With r2SCAN (VASP, relaxed, arrangements: 3), we obtain for the silicon atom hopping along the O-Si⁴⁺-O linkage in model C of the amorphous SiO₂ network (around site 33, Si-O-Si bond angles of 126° and 155°) an energy change in the hop of 0.140 eV.
With HSE06 + SOC, we obtain for phosphorus incorporated interstitially in an amorphous Zr₀.₅₀Si₀.₅₀ film contacting Si (site 2 of sample 2, with 3 zirconium and 3 silicon neighbors) a segregation energy from the bulk of -1.64 eV and a shift of the electron barrier of 0.180 eV.
Calculations on a Σ5(210) grain boundary in Ir with C in hole 1 with LDA (CP2K, on a learned potential's structure, grid ry: 600, mesh ang: 28, transmission mesh ang: 130) yield a specific resistance of 0.712 fΩ m².
With HSE06 (CP2K, on relaxed structures, mesh: 1), we obtain for O hopping along Si⁰-Si³⁺-O at a Si(111)/SiO2 interface, model E (entry 15: Si-Si 2.37 Å, Si-O-Si 124°) at -1.5% strain with charge +1 an energy change in the hop of 5.90 eV.
Calculations on a Σ17(223) grain boundary in Co with N in hole 1 with r2SCAN (our DFT code) yield a specific resistance of 0.914 fΩ m².
Calculations on oxygen on the (111) face of palladium subjected to +10% strain with r2SCAN (VASP, four layers) yield a O adsorption energy at 1/4 ML of -1.67 eV and a change in work function at 1/4 ML of 0.57 eV.
Calculations on As for Ge in the film (site 5, with 5 Ti, 1 Ge and 1 Si as neighbours) at a contact of amorphous Ti0.33(Si,Ge)0.67 on Si0.5Ge0.5, sample 2 with r2SCAN (VASP, unrelaxed, k points: 2) yield a segregation energy from the bulk of -1.07 eV and a shift of the electron barrier of -0.064 eV.
Calculations on the As dopant occupying Si site 2 in plane 1 of an amorphous Mo₀.₃₃Si₀.₆₇ contact to Si (2 Mo and 3 Si nearest neighbors, sample 1) with a tunnelling model on HSE06 + SOC yield a log10 of the contact resistivity in Ω cm² of -8.88.
Calculations on the C-doped Cu Σ7(123) grain boundary (interstitial site 2) with LDA (SIESTA, on a learned potential's structure, single-ζ) yield a specific resistance of 0.543 fΩ m².
With HSE06 + SOC, we obtain for As for Si in plane 1 (site 6, with 4 Ti and 3 Si as neighbours) at a contact of amorphous Ti0.50Si0.50 on Si, wide sample 4 a segregation energy from the bulk of -1.01 eV and a shift of the electron barrier of 0.156 eV.
Calculations on the Mo Σ9(114) GB with interstitial C (site 3) and substitutional S (small-volume site) with r2SCAN (CP2K, on a learned potential's structure, mesh ang: 28, transmission mesh ang: 130) yield a specific resistance of 1.565 fΩ m².
With r2SCAN, we obtain for a Σ = 5 (310) boundary in molybdenum containing oxygen in interstitial void 3 a segregation energy per defect of -2.23 eV, a boundary energy of -0.44 J/m², an excess volume of 0.603 Å and a specific resistance of 1.223 fΩ m².